Sr2In (P31m) was studied in r²SCAN, where its unit cell dimension a equals 9.490 Å and its c-axis lattice parameter equals 4.665 Å.

The (0 1 0) face of BaCu₂Al (#59) (3.5 Å thick layer) was studied in vdW-DF2 (remark: doubtful), where its density of states N(E) averaged over approximately E_F ± 0.2 eV equals 0.673 states/eV per atom.